Computed values

Compound; Case; Method; Remark; Result
clean GaN(10-10) surface after uptake of 6.1 Cl atoms/nm²; periodic surface cell, 0.99 nm² in area; r²SCAN+rVV10; a rebuilt layer, which a real surface needn't reach; "mean Bader charge before modification of surface Ga bonded to 1 Cl of the added atoms 1.60 e; Q_Bader (mean, after modification) of surface Ga bonded to 1 added Cl 1.65 e; average backbond length to N before the modification for surface Ga bound to 1 of the added Cl (intact backbonds only) 1.895 Å; ⟨d(Ga–N)⟩ of the intact back bonds after modification for surface Ga bonded to 1 of the added Cl atoms 1.929 Å"
clean GaAs(110) surface after uptake of 17.7 Cl atoms/nm²; periodic surface cell, 1.35 nm² in area; r²SCAN+rVV10; a rebuilt layer, which a real surface needn't reach; "mean net Bader charge before modification, lifted surface As atoms bonded to 4 added Cl atoms -0.63 e; mean Bader charge of lifted surface As bonded to 4 Cl from the added atoms, after modification 1.38 e"
(0001)-oriented AlN with NH2 (θ = 0.75) and NH3 (θ = 0.25) preadsorbed on separate top Al atoms, plus HF adsorbed at an areal density of 2.0 × 10¹⁴ cm⁻²; periodic surface cell, 1.00 nm² in area; r²SCAN+rVV10; the polar slab has an unscreened field; "mean net Bader charge before modification, lifted surface N atoms bonded to 1 added H atoms -1.51 e; mean Bader charge of lifted surface N bonded to 1 H from the added atoms, after modification -1.11 e"
Ir(111)-(2×2)-O (0.25 ML O in fcc hollows) with 3.9 F per nm² adsorbed; periodic surface cell, 1.02 nm² in area; r²SCAN+rVV10; -; "mean Bader charge before modification of surface Ir bonded to 1 F of the added atoms -0.06 e; Q_Bader (mean, after modification) of surface Ir bonded to 1 added F 0.35 e; initial mean bond distance to back-bonded Ir neighbours, intact bonds, for surface Ir that takes up 1 added F 2.702 Å; mean bond distance from surface Ir carrying 1 added F to its back-bonded Ir neighbours, intact bonds, after modification 2.708 Å"
initially bare monoclinic WO3(001), after adsorbing 5.5 HCl per nm²; 1.08 nm² cell; r²SCAN+rVV10; -; "mean Bader charge before modification of surface W bonded to 1 Cl of the added atoms 3.12 e; Q_Bader (mean, after modification) of surface W bonded to 1 added Cl 3.10 e; average backbond length to O before the modification for surface W bound to 1 of the added Cl (intact backbonds only) 1.903 Å; ⟨d(W–O)⟩ of the intact back bonds after modification for surface W bonded to 1 of the added Cl atoms 1.893 Å"
ZrN(100) from a bare start, with 9.5 N per nm² substituted, each by 3 F; periodic surface cell, 0.84 nm² in area; r²SCAN+rVV10; "a rebuilt layer, which a real surface needn't reach; its electronic state is in doubt"; "mean net Bader charge before modification, lifted surface Zr atoms bonded to 6 added F atoms 2.00 e; mean Bader charge of lifted surface Zr bonded to 6 F from the added atoms, after modification 2.86 e"
initially bare rutile SnO2(110), after replacing 2.3 O per nm² by S; 1.29 nm² cell; r²SCAN+rVV10; sensitive to the slab's thickness; "mean Bader charge before modification of surface Sn bonded to 1 S of the added atoms 2.57 e; Q_Bader (mean, after modification) of surface Sn bonded to 1 added S 2.40 e; average backbond length to O before the modification for surface Sn bound to 1 of the added S (intact backbonds only) 2.104 Å; ⟨d(Sn–O)⟩ of the intact back bonds after modification for surface Sn bonded to 1 of the added S atoms 2.097 Å"
Si(111) slab with F surface coverage of 7.8 atoms per square nanometre, built from the bare (2×2) surface with adatoms and rest atoms; periodic surface cell, 1.53 nm² in area; r²SCAN+rVV10; a rebuilt layer, which a real surface needn't reach; "mean Bader charge before modification of surface Si bonded to 1 F of the added atoms 0.02 e; Q_Bader (mean, after modification) of surface Si bonded to 1 added F 0.88 e; initial mean bond distance to back-bonded Si neighbours, intact bonds, for surface Si that takes up 1 added F 2.389 Å; mean bond distance from surface Si carrying 1 added F to its back-bonded Si neighbours, intact bonds, after modification 2.359 Å"
Ge(100)-(2×1), with one H on each dimer atom, after adsorbing 2.3 HCl per nm²; 1.28 nm² cell; r²SCAN+rVV10; a rebuilt layer, which a real surface needn't reach; "mean net Bader charge before modification, lifted surface Ge atoms bonded to 1 added H atoms 0.31 e; mean Bader charge of lifted surface Ge bonded to 1 H from the added atoms, after modification 0.67 e; average length of the intact Ge–Ge back bonds before surface modification, for a lifted surface Ge that binds 1 added H 2.495 Å; Ge–Ge distance following modification, averaged over the intact back bonds of a lifted surface Ge carrying 1 added H 2.418 Å"
originally adsorbate-free NiSi(010) (space group setting Pnma, shortest cell edge b) after an uptake of 0.9 N atoms/nm²; periodic surface cell, 1.13 nm² in area; r²SCAN+rVV10; "a rebuilt layer, which a real surface needn't reach; the starting surface has a lower form"; "mean Bader charge before modification of surface Ni bonded to 1 N of the added atoms -0.48 e; Q_Bader (mean, after modification) of surface Ni bonded to 1 added N -0.33 e; average backbond length to Si before the modification for surface Ni bound to 1 of the added N (intact backbonds only) 2.320 Å; ⟨d(Ni–Si)⟩ of the intact back bonds after modification for surface Ni bonded to 1 of the added N atoms 2.333 Å"
β-Si3N4(10-10) with 4.5 NH2 and 4.5 NH per nm², after adsorbing 0.8 HF per nm²; 1.32 nm² cell; r²SCAN+rVV10; -; "mean Bader charge before modification of surface Si bonded to 1 F of the added atoms 3.21 e; Q_Bader (mean, after modification) of surface Si bonded to 1 added F 3.25 e; average backbond length to N before the modification for surface Si bound to 1 of the added F (intact backbonds only) 1.733 Å; ⟨d(Si–N)⟩ of the intact back bonds after modification for surface Si bonded to 1 of the added F atoms 1.707 Å"
restructured bare (001) surface of monoclinic ZrO2 following uptake of 8.4 HF per nm²; periodic surface cell, 1.07 nm² in area; r²SCAN+rVV10; a rebuilt layer, which a real surface needn't reach; "mean Bader charge before modification of surface Zr bonded to 2 F of the added atoms 2.61 e; Q_Bader (mean, after modification) of surface Zr bonded to 2 added F 2.75 e; average backbond length to O before the modification for surface Zr bound to 2 of the added F (intact backbonds only) 2.087 Å; ⟨d(Zr–O)⟩ of the intact back bonds after modification for surface Zr bonded to 2 of the added F atoms 2.167 Å"
HCl-covered 4H-SiC(11-20) (11.2 HCl per nm², starting from the bare surface); periodic surface cell, 1.07 nm² in area; r²SCAN+rVV10; a rebuilt layer, which a real surface needn't reach; "mean net Bader charge before modification, lifted surface C atoms bonded to 2 added H atoms -2.74 e; mean Bader charge of lifted surface C bonded to 2 H from the added atoms, after modification -1.49 e; C–Si bond length before modification, averaged over the intact back bonds of raised surface C bonded to 2 added H 1.761 Å; final mean length of the C–Si back bonds that survive modification, for surface C lifted and bonded to 2 added H 1.863 Å"
a rearranged form of amorphous Ta2O5 with OH, after adsorbing 6.3 HCl per nm²; 1.27 nm² cell; r²SCAN+rVV10; "a rebuilt layer, which a real surface needn't reach; one patch of a glass that a learned potential made; the starting surface has a lower form"; "mean net Bader charge before modification, lifted surface O atoms bonded to 1 added H atoms -1.25 e; mean Bader charge of lifted surface O bonded to 1 H from the added atoms, after modification -1.18 e"
rearranged OH-bearing amorphous Al2O3 surface at an adsorbed HF coverage of 1.8 nm⁻²; periodic surface cell, 1.11 nm² in area; r²SCAN+rVV10; "a rebuilt layer, which a real surface needn't reach; one patch of a glass that a learned potential made"; "mean Bader charge before modification of surface Al bonded to 1 F of the added atoms 2.58 e; Q_Bader (mean, after modification) of surface Al bonded to 1 added F 2.60 e; average backbond length to O before the modification for surface Al bound to 1 of the added F (intact backbonds only) 1.855 Å; ⟨d(Al–O)⟩ of the intact back bonds after modification for surface Al bonded to 1 of the added F atoms 1.855 Å"